{"compound": "C₁₀H₁₂N₂O₈S₂", "space_group": "P1̄", "method": "hybrid DFT (HSE06)", "theoretical smallest valence-to-conduction band separation at the same k-point [eV]": 5.12, "bandgap calculated with spin–orbit coupling (SOC) [eV]": 5.06}